Crystal	Symmetry	System	Method	Theoretical band gap [eV]	observed
BaGaGeH	P3m1	(11-20) surface, 8.6 Å film	HISS+SOC	1.1	-
Ca2MgIn6	-	(10-10) film, around 11 Å in thickness, indices relative to the ordered structure's axes, outermost In exchanged for Tl	HSE06 hybrid DFT	0.0	-
La2C2O	C2/c	-	HSE06 hybrid DFT	0.0	-
Ta5Mo2	C2/m	-	r2SCAN meta-GGA	0.0	-
CaI2	R-3m	sheet, N = 4 layers	r²SCAN+rVV10	4.1	bulk CaI2 (P-3m1): band gap = 6.0 eV
TaMo8	I4/mmm	(110) surface, 6.7 Å film	HSE06 hybrid DFT	0.0	-
SnBi2PbO6	R3	-	HSE06 hybrid DFT	3.0	-
CrPdAg2	P4/mmm	-	HSE06 hybrid DFT	0.0	-